First-principles data

Calculations on an O atom (bonded to 2 In and 2 Zn; to 2 In and 1 Zn without the defect; 3.38 Å from the defect) at an O vacancy (charge 0; the missing O was bonded to 1 In, 1 Ga and 2 Zn; nearest metals In at 1.6 Å, Zn at 1.8 Å, Ga at 2.3 Å, Zn at 2.8 Å and Ga at 3.4 Å) in melt-quenched amorphous InGaZnO4 (quench rate 270 K/ps) with LAK on r2SCAN geometries (remark: such values missed their lab check; a learned potential made the glass) yield a nuclear quadrupole coupling constant C_Q of ¹⁷O of 2.72 MHz.

With r²SCAN, we obtain for an O atom (bonded to 2 In and 2 Zn; 3.60 Å from the defect) at interstitial H (charge -1; as a hydroxyl; nearest metals Zn at 2.3 Å, Zn at 2.4 Å, In at 2.5 Å, Ga at 2.6 Å and Ga at 2.8 Å) in amorphous In-Ga-Zn oxide (In:Ga:Zn = 1:1:2) (remark: such values missed their lab check; a learned potential made the glass; it may ionize in a larger cell; metals trap two of the electrons, and in HSE06 such forms are almost never as stable as charge +1) a nuclear quadrupole coupling constant C_Q of ¹⁷O of -2.10 MHz and a ηQ of 0.82.

With r2SCAN with semicore states, we obtain for an O atom (bonded to 2 In, 1 Ga and 1 Zn at 1.88 to 2.26 Å) in a-InGaZnO (In:Ga:Zn = 2:2:1) (pristine structure from quench run 2) (remark: such values missed their lab check; a learned potential made the glass) a nuclear quadrupole coupling constant C_Q of ¹⁷O of -2.23 MHz.

Calculations on an O atom (bonded to 1 Ga and 2 Zn; 2.53 Å from the defect) at an O vacancy holding one H (charge -1; as H on metal; the missing O was bonded to 2 In and 1 Zn; nearest metals In at 1.7 Å, In at 2.1 Å, Zn at 2.1 Å, In at 3.4 Å and In at 3.5 Å) in a-InGaZnO (In:Ga:Zn = 4:2:3) with HSE06 on r2SCAN geometries (remark: such values missed their lab check; a learned potential made the glass; metals trap two of the electrons, and in HSE06 such forms are almost never as stable as charge +1) yield a nuclear quadrupole coupling constant C_Q of ¹⁷O of 4.35 MHz.

Calculations on an O atom (bonded to 1 In, 1 Ga and 2 Zn; 3.46 Å from the defect) at an O vacancy holding one H (charge -1; as H on metal; the missing O was bonded to 2 Ga and 2 Zn; nearest metals Ga at 1.3 Å, Zn at 1.8 Å, Zn at 2.0 Å, Zn at 3.1 Å and Ga at 3.6 Å) in a-InGaZnO (In:Ga:Zn = 1:3:6) with HSE06 on r2SCAN geometries (remark: such values missed their lab check; a learned potential made the glass; metals trap two of the electrons, and in HSE06 such forms are almost never as stable as charge +1; includes a lasting rearrangement of the glass; the sign means little, as η is near 1) yield a nuclear quadrupole coupling constant C_Q of ¹⁷O of -1.03 MHz.

Calculations on an O atom (bonded to 3 In; 3.03 Å from the defect) at an O vacancy holding one H (charge +1; as H on metal; the missing O was bonded to 3 In and 1 Ga; nearest metals In at 2.0 Å, Ga at 2.0 Å, In at 2.7 Å, In at 3.3 Å and Ga at 3.6 Å) in a-InGaZnO (In:Ga:Zn = 2:1:1) with LAK on r2SCAN geometries (remark: such values missed their lab check; a learned potential made the glass) yield a nuclear quadrupole coupling constant C_Q of ¹⁷O of 4.80 MHz.

Calculations on an O atom (bonded to 1 In and 2 Ga at 1.79 to 2.11 Å) in amorphous InGaO_x (In/Ga = 3/1) (pristine structure from quench run 3) with HSE06 on r2SCAN geometries (remark: such values missed their lab check; a learned potential made the glass) yield a nuclear quadrupole coupling constant C_Q of ¹⁷O of 5.28 MHz.